Simulation summary

DFT (r2SCAN) run on Na₂AgO₂ in Immm finished: magnetic moment = 0.00 μB/atom
r2SCANh run on Cs₂Au₂CdBi₂ in C2/m finished: magnetic moment = 0.00 μB/atom
DFT (r2SCAN) run on MgSc₂O₄ in Pbam finished: magnetic moment = 0.00 μB/atom
r2SCAN+U run on Zn₃RuO₅ in Pmma finished: magnetic moment = 0.00 μB/atom
r2SCAN+rVV10 run on AgNbS₂ in P6₃/mmc finished: magnetic moment = 0.00 μB/atom
DFT (r2SCAN) run on Fe7Si in Pm-3 finished: magnetic moment = 2.24 μB/atom
r2SCAN+U run on CaCu₂(BO₃)₂ in I4̄2m finished: magnetic moment = 0.00 μB/atom
r2SCAN+rVV10 run on LaHfSbO₆ in P1̄ finished: magnetic moment = 0.00 μB/atom
r2SCAN+rVV10 run on YIF₈ in I4̄m2 finished: magnetic moment = 0.00 μB/atom
r2SCAN+rVV10 run on wurtzite AlSb finished: magnetic moment = 0.00 μB/atom
r2SCAN+U+rVV10 run on NiCo₂SnO₆ in R3 finished: magnetic moment = 0.20 μB/atom
r2SCAN+rVV10 run on Mn₅S₈ in P4̄ finished: magnetic moment = 0.85 μB/atom
DFT (r2SCAN) run on SrNi₂C₂ in P4/mbm finished: magnetic moment = 0.00 μB/atom
DFT (r2SCAN) run on Ba₃LaCuAs₄ in P2₁/c finished: magnetic moment = 0.00 μB/atom
r2SCAN+U run on BaLaFeMoO₆ in P4̄2c finished: magnetic moment = 0.00 μB/atom
DFT (r2SCAN) run on CoPd₉Tl₂As₂ in Cmm2 finished: magnetic moment = 0.00 μB/atom